- CsLaNb2O7 (P4/mmm), uniaxially strained by +2% along [100]: RPBE electron effective mass 0.51 electron masses
- NbRu2Al (Fm-3m): SevenNet-0 (machine-learned potential) formation energy -0.61 eV per atom